According to LAK on r2SCAN geometries, a Zn atom (bonded to 4 O at 1.90 to 2.29 Å) in amorphous Ga-Zn-O with Ga:Zn = 1:1 (pristine, quenched model 3) (remark: such values missed their lab check; a learned potential made the glass) has a ⁶⁷Zn quadrupolar coupling constant C_Q of 35.0 MHz.

According to HSE06 on r2SCAN geometries, a Zn atom (bonded to 4 O; 3.66 Å from the defect) at interstitial H (charge +1; as a hydroxyl; nearest metals In at 2.6 Å, Ga at 2.7 Å, In at 2.7 Å, In at 3.3 Å and In at 3.4 Å) in amorphous InGaZnO_x (In/Ga/Zn molar ratio 10/1/1) (remark: such values missed their lab check; a learned potential made the glass; includes a lasting rearrangement of the glass) has a ⁶⁷Zn quadrupolar coupling constant C_Q of 19.1 MHz.

According to DFT-r2SCAN, a Zn atom (bonded to 4 O; 2.45 Å from the defect) at interstitial H (charge -1; as a hydroxyl; nearest metals Zn at 2.5 Å, Zn at 2.6 Å, Zn at 2.6 Å, In at 2.7 Å and In at 2.7 Å) in amorphous In-Zn-O with In:Zn = 1:2 (remark: such values missed their lab check; a learned potential made the glass; it may ionize in a larger cell; metals trap two of the electrons, and in HSE06 such forms are almost never as stable as charge +1; includes a lasting rearrangement of the glass) has a ⁶⁷Zn quadrupolar coupling constant C_Q of 19.8 MHz and a quadrupole asymmetry parameter η of 0.62.

According to DFT-r2SCAN, a Zn atom (bonded to 4 O; 3.87 Å from the defect) at an O vacancy holding two H (charge +2; as one H on metal and a hydroxyl; the missing O was bonded to 3 In; nearest metals In at 1.9 Å, In at 2.3 Å, In at 2.7 Å, Zn at 3.3 Å and Zn at 3.4 Å) in amorphous In-Zn-O with In:Zn = 1:1 (remark: such values missed their lab check; a learned potential made the glass; includes a lasting rearrangement of the glass) has a ⁶⁷Zn quadrupolar coupling constant C_Q of 16.4 MHz and a quadrupole asymmetry parameter η of 0.66.

According to HSE06 on r2SCAN geometries, a Zn atom (bonded to 3 O and 1 H; to 4 O without the defect; 1.70 Å from the defect) at an O vacancy holding one H (charge -1; as H on metal; the missing O was bonded to 4 Zn; nearest metals Zn at 1.6 Å, Zn at 1.8 Å, Zn at 2.1 Å, Zn at 2.3 Å and Zn at 3.1 Å) in amorphous Ga-Zn-O with Ga:Zn = 1:5 (remark: such values missed their lab check; a learned potential made the glass; it may ionize in a larger cell; metals trap two of the electrons, and in HSE06 such forms are almost never as stable as charge +1) has a ⁶⁷Zn quadrupolar coupling constant C_Q of 22.8 MHz.

At the LAK on r2SCAN geometries level, a Zn atom (bonded to 4 O at 1.85 to 2.06 Å) in amorphous In-Ga-Zn oxide (In:Ga:Zn = 2:1:3) (defect-free, quenched sample 6) (remark: such values missed their lab check; a learned potential made the glass) shows a ⁶⁷Zn quadrupolar coupling constant C_Q of -28.9 MHz.

According to DFT-r2SCAN, a Zn atom (bonded to 4 O; 3.99 Å from the defect) at an O vacancy (charge +2; the missing O was bonded to 1 In and 2 Ga; nearest metals Ga at 2.1 Å, Ga at 2.2 Å, In at 2.8 Å, In at 3.4 Å and In at 3.5 Å) in amorphous InGaZnO_x (In/Ga/Zn molar ratio 3/1/1) (remark: such values missed their lab check; a learned potential made the glass) has a ⁶⁷Zn quadrupolar coupling constant C_Q of -11.1 MHz and a quadrupole asymmetry parameter η of 0.64.

According to LAK on r2SCAN geometries, a Zn atom (bonded to 5 O; 3.80 Å from the defect) at interstitial H (charge -1; as H on metal; nearest metals Zn at 1.6 Å, Zn at 1.7 Å, Zn at 2.9 Å, Zn at 3.2 Å and Zn at 3.2 Å) in amorphous In-Zn oxide (In:Zn = 1:5) (remark: such values missed their lab check; a learned potential made the glass; usually not the lowest form at this charge; includes a lasting rearrangement of the glass) has a ⁶⁷Zn quadrupolar coupling constant C_Q of 27.9 MHz.